First-principles data

Crystal, Space group, Case, Method, Remark, Result
Ca₁₀CuAg, I4/mmm, (110) in-plane biaxial strain of -2.4%, r2SCAN, without LO-TO splitting, highest-frequency Γ mode without LO–TO splitting 193 cm^-1
Ca₂CO₄, Pnma, -, optB88-vdW, -, "theoretical direct gap E_g,dir 3.858 eV"
SnHfSi₂O₈, C2/m, -, PBEsol, without LO-TO splitting, highest-frequency Γ mode without LO–TO splitting 842 cm^-1
Mg₂NiN₂, C2/m, (001) in-plane biaxial strain of +3%, r2SCAN, -, a 10.72 Å; length of lattice vector b 4.226 Å; c lattice constant 6.624 Å; volumetric mass density 3.590 g/cm3; mean nearest-neighbour distance 1.942 Å; shortest Ni nearest-neighbour distance 1.790 Å
BaAgAuF₆, C2, applied [001]–[010] shear of +2.25%, r2SCAN, without LO-TO splitting, highest-frequency Γ mode without LO–TO splitting 600 cm^-1
Ba2ZnIn3, Cm, -, HSE06, doubtful: it includes the strain energy of another functional's geometry, E_form -0.49 eV/atom
Ga₂NAs, P3m1, "(11-20)-plane biaxial strain: +1.5%, cell clamped out of plane", HSE06, doubtful: the cell isn't fully relaxed, elastic strain energy 5.084 meV per atom; average of the two in-plane principal stresses (tension taken as positive) 3.398 GPa
LaYCo, Immm, pressure: 4 GPa, r2SCAN, "doubtful: the average over energy may be far from the value at the Fermi level itself, and can even change the other way", "near-Fermi-level density of states (DOS, window half-width ≈ 0.2 eV) 0.805 states/eV per atom"